Relaxed structures from a DFT study of Si on W's site beside a vacancy of Se in free-standing monolayer 2H-WSe2

They can include metastable forms and reference structures, such as a clean host or a free molecule. Learned potentials proposed many of the starting structures, and made any amorphous part.

A slab (Se71SiW35, charge +2), relaxed in r2SCAN+rVV10:
107
Lattice="19.7951 0 0 -9.8975 17.143 0 0 0 19" pbc="T T F"
Se 6.585 1.916 7.836
Se 9.898 1.908 7.831
Se 13.21 1.916 7.838
Se -1.651 4.827 7.765
Se 1.649 4.825 7.764
Se 4.948 4.776 7.833
Se 8.248 4.757 7.833
Se 11.548 4.757 7.834
Se 14.847 4.776 7.835
Se -3.31 7.644 7.832
Se 0 7.638 7.845
Se 3.309 7.643 7.831
Se 6.6 7.611 7.829
Se 9.897 7.601 7.828
Se 13.195 7.611 7.829
Se 8.241 10.441 7.832
Se 11.553 10.442 7.832
Se -4.945 10.469 7.827
Se -1.648 10.488 7.83
Se 1.648 10.488 7.83
Se 4.944 10.469 7.827
Se -6.586 13.294 7.821
Se -3.297 13.331 7.838
Se 0 13.339 7.831
Se 3.297 13.331 7.838
Se 6.585 13.294 7.822
Se 9.897 13.251 7.801
Se -8.18 16.173 7.834
Se -4.913 16.178 7.815
Se -1.645 16.197 7.834
Se 1.645 16.197 7.834
Se 4.912 16.178 7.817
Se 8.18 16.173 7.836
Se 3.237 1.926 7.862
Se 16.558 1.927 7.865
W 6.598 0.001 9.499
W 9.898 0.008 9.501
W 13.196 0.001 9.501
Se -0.001 1.42 9.498
W 4.932 2.879 9.499
W 8.246 2.856 9.5
W 11.549 2.856 9.501
W 14.863 2.879 9.501
W -1.65 3.104 9.5
W 1.649 3.102 9.499
W -3.296 5.743 9.501
W 0 5.698 9.5
W 3.294 5.741 9.5
W 6.597 5.715 9.5
W 9.897 5.707 9.5
W 13.197 5.715 9.501
W 8.249 8.547 9.5
W 11.545 8.547 9.5
W -1.66 8.592 9.501
W 1.659 8.591 9.5
W 4.958 8.575 9.5
W 14.837 8.575 9.501
W -3.301 11.424 9.5
W 0 11.437 9.5
W 3.3 11.423 9.5
W 6.589 11.402 9.5
W 9.897 11.382 9.499
W 13.206 11.403 9.5
W 8.247 14.167 9.499
W 11.548 14.167 9.499
W -4.957 14.282 9.499
W -1.646 14.291 9.5
W 1.646 14.291 9.501
W 4.956 14.282 9.5
Si 9.898 16.187 9.497
W -6.522 17.122 9.498
W 6.521 17.122 9.5
Se 3.237 1.926 11.135
Se 16.559 1.926 11.136
Se 6.584 1.916 11.163
Se 9.897 1.908 11.17
Se 13.21 1.916 11.164
Se -1.651 4.827 11.236
Se 1.65 4.824 11.235
Se 4.947 4.775 11.166
Se 8.247 4.757 11.167
Se 11.547 4.757 11.168
Se 14.847 4.776 11.167
Se -3.31 7.644 11.17
Se 0 7.637 11.155
Se 3.309 7.643 11.169
Se 6.6 7.611 11.171
Se 9.897 7.601 11.172
Se 13.195 7.612 11.172
Se 8.241 10.442 11.168
Se 11.553 10.442 11.168
Se -4.945 10.47 11.173
Se -1.648 10.489 11.171
Se 1.648 10.488 11.171
Se 4.944 10.469 11.173
Se -6.587 13.295 11.177
Se -3.298 13.332 11.162
Se 0 13.34 11.17
Se 3.298 13.331 11.163
Se 6.586 13.294 11.178
Se 9.898 13.253 11.197
Se -8.181 16.173 11.161
Se -4.914 16.178 11.183
Se -1.646 16.197 11.167
Se 1.645 16.197 11.167
Se 4.913 16.178 11.184
Se 8.182 16.173 11.162

A slab (Se71SiW35, charge +2, net moment 2 μB), relaxed in r2SCAN+rVV10:
107
Lattice="19.7951 0 0 -9.8975 17.143 0 0 0 19" pbc="T T F"
Se 3.327 1.921 7.799
Se 6.612 1.92 7.828
Se 9.897 1.91 7.817
Se 13.183 1.92 7.828
Se 16.468 1.921 7.799
Se -1.662 4.78 7.775
Se 1.662 4.78 7.776
Se 4.954 4.784 7.841
Se 8.254 4.766 7.829
Se 11.541 4.766 7.829
Se 14.84 4.784 7.841
Se -3.309 7.629 7.825
Se 3.308 7.629 7.825
Se 6.6 7.619 7.821
Se 9.897 7.614 7.815
Se 13.194 7.619 7.821
Se -4.943 10.47 7.811
Se -1.645 10.473 7.818
Se 1.645 10.473 7.819
Se 4.943 10.47 7.811
Se 8.24 10.453 7.812
Se 11.554 10.453 7.812
Se -6.582 13.302 7.788
Se -3.291 13.324 7.819
Se 0 13.331 7.813
Se 3.291 13.324 7.819
Se 6.582 13.302 7.788
Se 9.897 13.273 7.762
Se -8.16 16.191 7.765
Se -4.896 16.176 7.79
Se -1.638 16.193 7.821
Se 1.637 16.193 7.82
Se 4.895 16.176 7.79
Se 8.159 16.191 7.765
Se 0 7.603 7.852
Se 0 1.61 9.098
W 8.245 14.205 9.446
W 11.549 14.204 9.446
Si 9.897 16.288 9.375
W 3.403 0.018 9.461
W 9.897 0.011 9.49
W 16.392 0.018 9.461
W 4.958 2.864 9.498
W 8.262 2.858 9.495
W 11.533 2.858 9.495
W 14.836 2.865 9.498
W 1.849 3.044 9.516
W 17.945 3.044 9.516
W -3.286 5.736 9.504
W 0 5.659 9.502
W 3.286 5.736 9.504
W 6.607 5.725 9.497
W 9.897 5.726 9.495
W 13.187 5.725 9.497
W -1.662 8.577 9.493
W 1.661 8.577 9.494
W 4.957 8.582 9.491
W 8.251 8.561 9.487
W 11.543 8.561 9.487
W 14.838 8.582 9.49
W -6.59 11.419 9.477
W -3.299 11.419 9.484
W 0 11.432 9.487
W 3.299 11.419 9.484
W 6.59 11.418 9.477
W 9.897 11.408 9.47
W -4.955 14.284 9.472
W -1.642 14.283 9.484
W 1.641 14.283 9.484
W 4.955 14.284 9.472
W -3.29 17.141 9.486
W 3.289 17.141 9.485
Se 0 7.613 11.141
Se 8.247 10.469 11.145
Se 11.548 10.469 11.144
Se -6.604 13.325 11.143
Se -3.302 13.33 11.141
Se 3.302 13.33 11.141
Se 6.604 13.325 11.143
Se 9.897 13.3 11.144
Se -8.227 16.239 11.069
Se 8.226 16.239 11.069
Se 3.323 1.886 11.179
Se 6.613 1.909 11.158
Se 9.897 1.904 11.17
Se 13.182 1.909 11.158
Se 16.472 1.886 11.179
Se -1.654 4.796 11.238
Se 1.654 4.796 11.238
Se 4.96 4.78 11.158
Se 8.256 4.766 11.163
Se 11.539 4.766 11.163
Se 14.835 4.78 11.157
Se -3.312 7.642 11.165
Se 3.311 7.642 11.165
Se 6.604 7.628 11.163
Se 9.897 7.623 11.165
Se 13.191 7.628 11.163
Se -4.951 10.482 11.157
Se -1.648 10.481 11.158
Se 1.648 10.481 11.158
Se 4.95 10.483 11.158
Se 0 13.333 11.157
Se -4.919 16.173 11.157
Se -1.643 16.188 11.154
Se 1.643 16.188 11.154
Se 4.918 16.173 11.157

A slab (Se71SiW35, charge +2, net moment 4 μB), relaxed in r2SCAN+rVV10:
107
Lattice="19.7951 0 0 -9.8975 17.143 0 0 0 19" pbc="T T F"
Se 3.359 1.882 7.786
Se 6.627 1.907 7.824
Se 9.897 1.903 7.82
Se 13.167 1.907 7.825
Se 16.436 1.882 7.787
Se -1.662 4.788 7.78
Se 1.662 4.788 7.78
Se 4.965 4.778 7.84
Se 8.258 4.767 7.824
Se 11.537 4.767 7.824
Se 14.83 4.778 7.841
Se -3.315 7.636 7.822
Se 3.314 7.636 7.821
Se 6.604 7.626 7.825
Se 9.897 7.624 7.823
Se 13.191 7.626 7.825
Se -4.952 10.48 7.823
Se -1.647 10.472 7.826
Se 1.647 10.471 7.826
Se 4.951 10.48 7.823
Se 8.248 10.472 7.831
Se 11.547 10.471 7.831
Se -6.596 13.322 7.821
Se -3.296 13.32 7.831
Se 0 13.329 7.825
Se 3.295 13.32 7.831
Se 6.596 13.322 7.822
Se 9.897 13.308 7.804
Se -8.191 16.227 7.849
Se -4.898 16.167 7.812
Se -1.638 16.184 7.825
Se 1.637 16.183 7.825
Se 4.897 16.166 7.813
Se 8.19 16.226 7.849
Se 0 7.61 7.852
W 3.419 0.009 9.499
W 9.897 0.001 9.493
W 16.375 0.008 9.499
Se -0.002 1.674 9.505
W 4.981 2.849 9.496
W 14.814 2.849 9.497
W 8.264 2.859 9.493
W 11.531 2.859 9.494
W 1.949 3.026 9.5
W 17.844 3.027 9.502
W -3.297 5.746 9.498
W 0 5.676 9.499
W 3.297 5.745 9.497
W 6.617 5.725 9.494
W 9.898 5.725 9.494
W 13.178 5.725 9.495
W -4.957 8.585 9.496
W -1.667 8.572 9.497
W 1.667 8.572 9.496
W 4.957 8.584 9.496
W 8.251 8.568 9.495
W 11.544 8.568 9.495
W -6.594 11.425 9.497
W -3.299 11.417 9.495
W 0 11.427 9.495
W 3.299 11.417 9.496
W 6.594 11.425 9.497
W 9.897 11.431 9.498
W 8.249 14.217 9.5
W 11.546 14.216 9.499
W -4.947 14.28 9.496
W -1.646 14.278 9.494
W 1.645 14.278 9.495
W 4.946 14.28 9.497
Si 9.897 16.356 9.499
W -3.278 17.139 9.495
W 3.277 17.139 9.495
Se 0 7.612 11.143
Se 3.364 1.884 11.21
Se 6.63 1.907 11.165
Se 9.897 1.903 11.167
Se 13.165 1.907 11.165
Se 16.43 1.882 11.212
Se -1.661 4.791 11.22
Se 1.662 4.79 11.218
Se 4.967 4.778 11.152
Se 8.259 4.766 11.164
Se 11.536 4.766 11.164
Se 14.827 4.778 11.153
Se -3.315 7.638 11.172
Se 3.315 7.637 11.171
Se 6.604 7.625 11.165
Se 9.897 7.623 11.167
Se 13.191 7.625 11.165
Se -4.951 10.48 11.168
Se -1.647 10.473 11.165
Se 1.646 10.473 11.165
Se 4.95 10.479 11.168
Se 8.247 10.469 11.162
Se 11.547 10.47 11.162
Se -6.594 13.321 11.174
Se -3.294 13.32 11.16
Se 0 13.329 11.164
Se 3.293 13.32 11.16
Se 6.594 13.321 11.174
Se 9.898 13.307 11.195
Se -8.189 16.226 11.151
Se -4.894 16.166 11.181
Se -1.637 16.184 11.163
Se 1.636 16.184 11.164
Se 4.894 16.166 11.181
Se 8.19 16.226 11.152

A slab (Se71SiW35), relaxed in r2SCAN+rVV10:
107
Lattice="19.7951 0 0 -9.8975 17.143 0 0 0 19" pbc="T T F"
Se 3.36 1.935 7.797
Se 6.627 1.913 7.846
Se 9.897 1.908 7.85
Se 13.168 1.913 7.846
Se 16.434 1.935 7.798
Se -1.67 4.753 7.821
Se 1.67 4.753 7.822
Se 8.253 4.771 7.849
Se 11.541 4.771 7.849
Se -3.304 7.626 7.842
Se 3.303 7.626 7.842
Se 6.6 7.623 7.847
Se 9.897 7.622 7.848
Se 13.194 7.623 7.847
Se -4.941 10.469 7.841
Se -1.644 10.464 7.842
Se 1.644 10.464 7.842
Se 4.941 10.469 7.842
Se 8.24 10.467 7.834
Se 11.554 10.467 7.834
Se -6.573 13.308 7.805
Se -3.286 13.322 7.839
Se 0 13.323 7.843
Se 3.286 13.322 7.84
Se 6.573 13.308 7.805
Se 9.897 13.299 7.796
Se -8.147 16.201 7.777
Se -4.892 16.184 7.824
Se -1.633 16.186 7.837
Se 1.633 16.186 7.838
Se 4.892 16.183 7.824
Se 8.146 16.201 7.778
Se 4.958 4.783 7.87
Se 14.837 4.783 7.87
Se 0 7.588 7.873
Se -0.001 1.561 9.059
Si 9.897 16.304 9.379
W 3.401 0.058 9.476
W 16.393 0.058 9.477
W 4.976 2.852 9.515
W 8.259 2.867 9.516
W 11.535 2.867 9.516
W 14.819 2.852 9.515
W 1.858 2.952 9.524
W 17.936 2.952 9.524
W -3.287 5.747 9.525
W 0 5.651 9.518
W 3.287 5.747 9.525
W 6.615 5.729 9.519
W 9.897 5.721 9.517
W 13.179 5.729 9.519
W -4.95 8.573 9.513
W -1.663 8.569 9.515
W 1.662 8.569 9.515
W 4.949 8.573 9.513
W 8.246 8.576 9.51
W 11.548 8.576 9.509
W -6.591 11.43 9.498
W -3.292 11.42 9.506
W 0 11.418 9.509
W 3.291 11.42 9.507
W 6.59 11.43 9.499
W 9.897 11.419 9.49
W 8.218 14.228 9.464
W 11.577 14.228 9.464
W -4.948 14.276 9.492
W -1.643 14.284 9.506
W 1.643 14.284 9.506
W 4.947 14.276 9.492
W -3.268 17.136 9.506
W 0 17.138 9.512
W 3.268 17.136 9.506
Se 9.897 13.329 11.147
Se -8.229 16.26 11.074
Se 8.228 16.26 11.074
Se 3.356 1.896 11.209
Se 6.625 1.903 11.179
Se 9.897 1.903 11.18
Se 13.169 1.903 11.179
Se 16.439 1.896 11.21
Se -1.66 4.762 11.223
Se 1.659 4.762 11.222
Se 4.961 4.776 11.169
Se 8.255 4.77 11.186
Se 11.54 4.77 11.186
Se 14.833 4.776 11.17
Se -3.306 7.637 11.192
Se 0 7.593 11.158
Se 3.306 7.637 11.192
Se 6.603 7.631 11.182
Se 9.897 7.63 11.177
Se 13.191 7.631 11.182
Se -4.949 10.482 11.171
Se -1.647 10.472 11.179
Se 1.647 10.472 11.179
Se 4.949 10.482 11.172
Se 8.247 10.484 11.165
Se 11.547 10.484 11.165
Se -6.598 13.336 11.166
Se -3.299 13.329 11.163
Se 0 13.325 11.172
Se 3.298 13.329 11.164
Se 6.598 13.336 11.167
Se -4.921 16.182 11.161
Se -1.64 16.182 11.18
Se 1.639 16.182 11.18
Se 4.921 16.182 11.161

A slab (Se71SiW35, net moment 2 μB), relaxed in r2SCAN+rVV10:
107
Lattice="19.7951 0 0 -9.8975 17.143 0 0 0 19" pbc="T T F"
Se 3.361 1.893 7.795
Se 6.629 1.905 7.831
Se 9.897 1.901 7.831
Se 13.166 1.905 7.832
Se 16.433 1.893 7.796
Se -1.663 4.777 7.783
Se 1.662 4.777 7.783
Se 4.957 4.776 7.849
Se 8.254 4.766 7.83
Se 11.54 4.766 7.831
Se 14.837 4.776 7.849
Se -3.309 7.637 7.824
Se 3.308 7.637 7.823
Se 6.602 7.624 7.831
Se 9.897 7.622 7.832
Se 13.192 7.624 7.831
Se -4.949 10.478 7.832
Se -1.647 10.47 7.83
Se 1.646 10.47 7.83
Se 4.948 10.478 7.832
Se 8.244 10.473 7.834
Se 11.55 10.473 7.834
Se -6.594 13.326 7.825
Se -3.293 13.323 7.836
Se 0 13.323 7.832
Se 3.292 13.323 7.836
Se 6.593 13.326 7.825
Se 9.897 13.31 7.816
Se -4.899 16.172 7.824
Se -1.636 16.181 7.829
Se 1.635 16.181 7.829
Se 4.898 16.172 7.825
Se 0 7.596 7.86
Se -8.19 16.236 7.851
Se 8.188 16.236 7.851
W 3.409 0.024 9.5
W 16.385 0.023 9.501
Se -0.001 1.615 9.502
W 4.981 2.844 9.499
W 14.813 2.844 9.5
W 8.262 2.862 9.498
W 11.532 2.861 9.499
W 1.907 3.006 9.5
W 17.887 3.007 9.501
W 0 5.654 9.5
W 6.614 5.725 9.498
W 9.897 5.719 9.498
W 13.18 5.725 9.499
W -3.291 5.754 9.499
W 3.29 5.754 9.499
W -4.953 8.578 9.499
W -1.666 8.574 9.499
W 1.665 8.574 9.499
W 4.952 8.578 9.498
W 8.248 8.573 9.498
W 11.546 8.572 9.499
W -6.593 11.43 9.499
W -3.295 11.42 9.499
W -0.001 11.42 9.498
W 3.293 11.42 9.499
W 6.592 11.429 9.499
W 9.897 11.421 9.5
W 8.241 14.228 9.501
W 11.553 14.229 9.501
W -4.945 14.278 9.499
W -1.642 14.28 9.499
W 1.641 14.28 9.499
W 4.944 14.278 9.5
Si 9.897 16.345 9.502
W -3.269 17.134 9.499
W -0.001 17.137 9.499
W 3.268 17.134 9.5
Se 4.958 4.777 11.149
Se 14.836 4.777 11.149
Se 0 7.597 11.138
Se 3.362 1.894 11.204
Se 6.629 1.905 11.166
Se 9.897 1.902 11.166
Se 13.165 1.905 11.167
Se 16.432 1.894 11.205
Se -1.663 4.779 11.217
Se 1.662 4.778 11.216
Se 8.254 4.766 11.166
Se 11.54 4.767 11.166
Se -3.309 7.637 11.174
Se 3.308 7.637 11.174
Se 6.602 7.624 11.165
Se 9.897 7.622 11.164
Se 13.192 7.624 11.166
Se -4.948 10.478 11.166
Se -1.647 10.47 11.167
Se 1.645 10.47 11.167
Se 4.947 10.477 11.166
Se 8.244 10.472 11.164
Se 11.55 10.472 11.164
Se -6.593 13.325 11.175
Se -3.292 13.323 11.162
Se -0.001 13.323 11.165
Se 3.291 13.322 11.162
Se 6.592 13.325 11.175
Se 9.897 13.308 11.185
Se -8.189 16.236 11.152
Se -4.898 16.172 11.175
Se -1.636 16.181 11.169
Se 1.634 16.181 11.169
Se 4.896 16.172 11.176
Se 8.188 16.235 11.153

A slab (Se71SiW35, charge +1, net moment 1 μB), relaxed in r2SCAN+rVV10:
107
Lattice="19.7951 0 0 -9.8975 17.143 0 0 0 19" pbc="T T F"
Se 3.325 1.928 7.812
Se 6.614 1.917 7.835
Se 9.898 1.908 7.834
Se 13.181 1.917 7.836
Se 16.47 1.928 7.813
Se -1.666 4.776 7.795
Se 1.665 4.776 7.795
Se 8.252 4.765 7.836
Se 11.543 4.765 7.836
Se -3.307 7.631 7.829
Se 3.306 7.631 7.829
Se 6.6 7.617 7.831
Se 9.897 7.611 7.83
Se 13.194 7.616 7.831
Se -4.943 10.467 7.823
Se -1.646 10.471 7.826
Se 1.645 10.471 7.826
Se 4.942 10.467 7.823
Se 8.24 10.454 7.819
Se 11.555 10.454 7.819
Se -6.579 13.302 7.797
Se -3.289 13.324 7.826
Se 0 13.328 7.826
Se 3.289 13.324 7.826
Se 6.578 13.302 7.797
Se 9.897 13.273 7.772
Se -8.154 16.188 7.773
Se -4.895 16.179 7.805
Se -1.637 16.19 7.826
Se 1.636 16.19 7.826
Se 4.894 16.179 7.805
Se 8.152 16.188 7.773
Se 4.954 4.781 7.851
Se 14.841 4.781 7.852
Se 0 7.6 7.857
Se -0.001 1.534 9.158
Si 9.897 16.273 9.384
W 3.395 0.019 9.469
W 9.897 0 9.498
W 16.4 0.018 9.469
W 4.961 2.86 9.504
W 8.257 2.863 9.503
W 11.538 2.863 9.503
W 14.834 2.86 9.504
W 1.811 3.013 9.517
W 17.983 3.014 9.518
W -3.292 5.748 9.512
W 0 5.661 9.507
W 3.292 5.748 9.512
W 6.61 5.724 9.505
W 9.897 5.716 9.503
W 13.184 5.724 9.505
W -1.663 8.576 9.5
W 1.662 8.576 9.5
W 4.953 8.575 9.498
W 8.249 8.564 9.495
W 11.546 8.564 9.495
W 14.841 8.575 9.498
W -6.591 11.419 9.485
W -3.296 11.42 9.492
W 0 11.425 9.494
W 3.296 11.42 9.492
W 6.59 11.419 9.485
W 9.897 11.406 9.477
W 8.241 14.203 9.455
W 11.553 14.203 9.455
W -4.95 14.28 9.48
W -1.644 14.285 9.492
W 1.643 14.285 9.492
W 4.95 14.28 9.48
W -3.28 17.139 9.494
W 3.28 17.139 9.494
Se 0 7.608 11.146
Se -8.22 16.233 11.079
Se 8.22 16.233 11.08
Se 3.319 1.895 11.178
Se 6.613 1.906 11.165
Se 9.897 1.903 11.17
Se 13.181 1.906 11.166
Se 16.476 1.894 11.178
Se -1.658 4.793 11.228
Se 1.658 4.793 11.227
Se 4.958 4.777 11.162
Se 8.253 4.765 11.172
Se 11.541 4.765 11.173
Se 14.837 4.778 11.162
Se -3.309 7.644 11.176
Se 3.309 7.643 11.176
Se 6.603 7.625 11.169
Se 9.897 7.62 11.166
Se 13.191 7.625 11.169
Se -4.95 10.48 11.161
Se -1.648 10.479 11.165
Se 1.648 10.478 11.164
Se 4.949 10.479 11.161
Se 8.246 10.47 11.153
Se 11.549 10.47 11.152
Se -6.601 13.324 11.15
Se -3.3 13.329 11.15
Se 0 13.33 11.16
Se 3.3 13.329 11.15
Se 6.6 13.324 11.151
Se 9.897 13.3 11.15
Se -4.918 16.176 11.158
Se -1.642 16.186 11.164
Se 1.642 16.185 11.164
Se 4.917 16.176 11.159

A slab (Se71SiW35, charge +1, net moment 3 μB), relaxed in r2SCAN+rVV10:
107
Lattice="19.7951 0 0 -9.8975 17.143 0 0 0 19" pbc="T T F"
Se 3.351 1.887 7.793
Se 6.624 1.908 7.829
Se 9.898 1.903 7.822
Se 13.172 1.908 7.831
Se 16.443 1.886 7.796
Se -1.661 4.786 7.774
Se 1.66 4.786 7.772
Se 4.961 4.779 7.839
Se 8.256 4.767 7.829
Se 11.54 4.767 7.83
Se 14.835 4.778 7.841
Se -3.311 7.636 7.825
Se 3.31 7.637 7.824
Se 6.604 7.626 7.826
Se 9.898 7.622 7.825
Se 13.192 7.625 7.828
Se -4.95 10.479 7.826
Se -1.647 10.474 7.827
Se 1.647 10.474 7.827
Se 4.95 10.479 7.826
Se 8.245 10.47 7.831
Se 11.55 10.47 7.832
Se -6.598 13.324 7.822
Se -3.295 13.324 7.834
Se 0 13.328 7.826
Se 3.295 13.325 7.835
Se 6.597 13.324 7.824
Se 9.897 13.303 7.813
Se -4.903 16.169 7.813
Se -1.639 16.186 7.829
Se 1.639 16.186 7.83
Se 4.902 16.169 7.815
Se 0 7.604 7.855
Se -8.197 16.232 7.85
Se 8.195 16.233 7.851
W 3.418 0.017 9.499
W 9.897 0.005 9.496
W 16.376 0.016 9.502
Se -0.001 1.666 9.509
W 4.977 2.855 9.496
W 8.266 2.858 9.495
W 11.529 2.858 9.497
W 14.818 2.855 9.499
W 1.928 3.038 9.5
W 17.866 3.04 9.504
W -3.294 5.744 9.499
W 0 5.662 9.499
W 3.294 5.744 9.497
W 6.61 5.725 9.495
W 9.898 5.724 9.495
W 13.185 5.725 9.497
W -4.957 8.582 9.496
W -1.663 8.576 9.497
W 1.663 8.576 9.496
W 4.957 8.582 9.495
W 8.251 8.568 9.496
W 11.544 8.568 9.496
W -6.592 11.427 9.497
W -3.298 11.419 9.496
W 0 11.427 9.496
W 3.298 11.419 9.496
W 6.592 11.427 9.497
W 9.897 11.417 9.498
W 8.247 14.223 9.501
W 11.547 14.222 9.5
W -4.951 14.282 9.497
W -1.642 14.281 9.496
W 1.641 14.281 9.496
W 4.95 14.281 9.499
Si 9.897 16.342 9.504
W -3.284 17.136 9.496
W 3.283 17.136 9.498
Se 0 7.606 11.14
Se 3.355 1.888 11.204
Se 6.625 1.909 11.163
Se 9.897 1.903 11.17
Se 13.169 1.909 11.165
Se 16.438 1.887 11.207
Se -1.661 4.79 11.228
Se 1.662 4.789 11.225
Se 4.962 4.779 11.153
Se 8.255 4.767 11.162
Se 11.539 4.767 11.163
Se 14.833 4.78 11.156
Se -3.311 7.638 11.169
Se 3.311 7.637 11.168
Se 6.603 7.625 11.164
Se 9.897 7.621 11.166
Se 13.191 7.626 11.165
Se -4.949 10.479 11.167
Se -1.647 10.474 11.165
Se 1.646 10.474 11.165
Se 4.949 10.478 11.166
Se 8.244 10.468 11.163
Se 11.55 10.468 11.162
Se -6.595 13.322 11.174
Se -3.294 13.324 11.158
Se 0 13.328 11.166
Se 3.293 13.323 11.159
Se 6.595 13.322 11.175
Se 9.898 13.301 11.187
Se -8.193 16.23 11.154
Se -4.9 16.168 11.182
Se -1.638 16.186 11.163
Se 1.637 16.186 11.164
Se 4.899 16.167 11.184
Se 8.193 16.23 11.156

A slab (Se71SiW35, charge +2, net moment 2 μB), relaxed in HSE06:
107
Lattice="19.7233 0 0 -9.8616 17.0809 0 0 0 19" pbc="T T F"
Se 3.316 1.916 7.808
Se 6.589 1.913 7.833
Se 9.862 1.902 7.825
Se 13.134 1.913 7.834
Se 16.407 1.916 7.809
Se 8.224 4.748 7.836
Se 11.5 4.748 7.836
Se -1.663 4.773 7.778
Se 1.663 4.773 7.778
Se 4.938 4.769 7.844
Se 14.785 4.769 7.844
Se -3.297 7.606 7.831
Se 3.297 7.606 7.831
Se 6.577 7.59 7.828
Se 9.862 7.584 7.824
Se 13.146 7.59 7.828
Se -4.925 10.43 7.818
Se -1.639 10.436 7.825
Se 1.639 10.436 7.825
Se 4.924 10.43 7.818
Se 8.209 10.412 7.816
Se 11.514 10.411 7.816
Se -6.556 13.248 7.79
Se 6.556 13.249 7.791
Se 9.861 13.216 7.764
Se -3.278 13.275 7.824
Se 0 13.283 7.82
Se 3.278 13.275 7.824
Se -8.125 16.121 7.763
Se -4.875 16.115 7.789
Se -1.632 16.135 7.826
Se 1.632 16.135 7.826
Se 4.875 16.115 7.789
Se 8.124 16.121 7.763
Se 0 7.578 7.858
Se 0 1.601 9.054
W 8.216 14.145 9.444
W 11.507 14.144 9.443
Si 9.862 16.224 9.363
W 3.395 0.009 9.458
W 9.862 0.01 9.493
W 16.328 0.009 9.458
W 8.231 2.847 9.498
W 11.492 2.847 9.498
W 4.944 2.86 9.499
W 14.779 2.86 9.499
W 1.83 3.044 9.512
W 17.893 3.045 9.513
W 0 5.641 9.504
W -3.279 5.719 9.507
W 3.279 5.72 9.506
W 6.582 5.703 9.5
W 9.862 5.7 9.499
W 13.141 5.703 9.501
W -1.655 8.548 9.497
W 1.655 8.548 9.497
W 4.939 8.549 9.494
W 8.221 8.53 9.49
W 11.502 8.529 9.491
W 14.784 8.549 9.494
W -6.566 11.376 9.479
W -3.287 11.378 9.487
W 0 11.39 9.49
W 3.287 11.378 9.487
W 6.566 11.376 9.479
W 9.862 11.361 9.47
W -4.938 14.233 9.472
W -1.637 14.233 9.486
W 1.637 14.233 9.487
W 4.938 14.232 9.472
W -3.281 17.078 9.486
W 3.281 17.078 9.487
Se 0 7.587 11.141
Se 8.216 10.43 11.144
Se 11.507 10.43 11.144
Se 9.862 13.248 11.139
Se -6.581 13.275 11.14
Se -3.292 13.283 11.14
Se 3.291 13.282 11.14
Se 6.581 13.275 11.141
Se -8.199 16.175 11.057
Se 8.199 16.176 11.057
Se 3.308 1.878 11.166
Se 6.587 1.901 11.156
Se 9.861 1.896 11.169
Se 13.135 1.901 11.156
Se 16.415 1.878 11.167
Se 8.225 4.748 11.164
Se 11.498 4.748 11.164
Se -1.653 4.788 11.237
Se 1.654 4.788 11.236
Se 4.942 4.764 11.159
Se 14.781 4.764 11.159
Se -3.3 7.618 11.166
Se 3.3 7.618 11.166
Se 6.581 7.599 11.163
Se 9.862 7.593 11.163
Se 13.142 7.599 11.164
Se -4.933 10.444 11.156
Se -1.643 10.445 11.158
Se 1.642 10.445 11.158
Se 4.933 10.444 11.156
Se 0 13.286 11.155
Se -4.902 16.112 11.156
Se -1.639 16.131 11.152
Se 1.638 16.131 11.152
Se 4.902 16.112 11.156

A slab (Se71SiW35, charge +2), relaxed in HSE06:
107
Lattice="19.7233 0 0 -9.8616 17.0809 0 0 0 19" pbc="T T F"
Se 6.555 1.913 7.837
Se 9.862 1.906 7.831
Se 13.168 1.913 7.837
Se 8.215 4.743 7.834
Se 11.508 4.743 7.834
Se -1.639 4.823 7.767
Se 1.639 4.823 7.767
Se 4.926 4.762 7.833
Se 14.798 4.761 7.833
Se -3.295 7.621 7.834
Se 0 7.627 7.843
Se 3.295 7.622 7.834
Se 6.574 7.586 7.83
Se 9.862 7.575 7.829
Se 13.15 7.585 7.83
Se -4.925 10.433 7.829
Se 4.925 10.434 7.829
Se 8.21 10.404 7.834
Se 11.513 10.404 7.834
Se -1.642 10.458 7.833
Se 1.642 10.459 7.833
Se -6.56 13.245 7.823
Se 6.56 13.246 7.824
Se 9.862 13.202 7.806
Se -3.287 13.288 7.84
Se 0 13.299 7.832
Se 3.287 13.289 7.84
Se -8.15 16.107 7.84
Se -4.898 16.123 7.817
Se -1.641 16.144 7.835
Se 1.641 16.144 7.835
Se 4.898 16.123 7.818
Se 8.149 16.108 7.84
Se 3.21 1.928 7.878
Se 16.514 1.928 7.878
W 6.571 0.005 9.498
W 9.861 0.014 9.497
W 13.152 0.005 9.498
Se -0.001 1.389 9.503
W 8.213 2.848 9.496
W 11.51 2.848 9.496
W 4.911 2.878 9.498
W 14.812 2.878 9.498
W -1.596 3.109 9.5
W 1.596 3.11 9.5
W -3.28 5.725 9.499
W 0 5.704 9.5
W 3.28 5.725 9.499
W 6.569 5.697 9.497
W 9.862 5.688 9.496
W 13.154 5.696 9.497
W 4.939 8.548 9.498
W 8.218 8.516 9.497
W 11.505 8.516 9.498
W 14.785 8.547 9.499
W -1.651 8.569 9.5
W 1.651 8.569 9.5
W 9.861 11.339 9.499
W -3.289 11.388 9.499
W 0 11.404 9.499
W 3.289 11.388 9.499
W 6.563 11.362 9.499
W 13.16 11.361 9.499
W 8.214 14.11 9.5
W 11.51 14.108 9.5
W -4.94 14.234 9.499
W -1.641 14.245 9.498
W 1.641 14.245 9.498
W 4.939 14.235 9.499
Si 9.862 16.114 9.502
W -6.502 17.058 9.5
W 6.501 17.058 9.5
Se 3.212 1.929 11.121
Se 16.512 1.929 11.121
Se 6.557 1.914 11.157
Se 9.861 1.907 11.162
Se 13.166 1.913 11.158
Se 8.216 4.743 11.159
Se 11.507 4.742 11.159
Se -1.64 4.823 11.233
Se 1.64 4.824 11.232
Se 4.927 4.762 11.163
Se 14.796 4.762 11.164
Se -3.296 7.621 11.164
Se 0 7.628 11.157
Se 3.296 7.622 11.164
Se 6.574 7.585 11.165
Se 9.862 7.574 11.165
Se 13.149 7.585 11.166
Se -4.925 10.433 11.169
Se 4.925 10.433 11.169
Se 8.21 10.403 11.163
Se 11.513 10.403 11.163
Se -1.642 10.459 11.166
Se 1.642 10.459 11.166
Se -6.559 13.244 11.176
Se 6.559 13.245 11.175
Se 9.862 13.2 11.193
Se -3.286 13.289 11.158
Se 0 13.299 11.165
Se 3.286 13.289 11.158
Se -8.148 16.106 11.161
Se -4.896 16.123 11.18
Se -1.64 16.145 11.16
Se 1.64 16.144 11.16
Se 4.896 16.124 11.181
Se 8.148 16.107 11.162
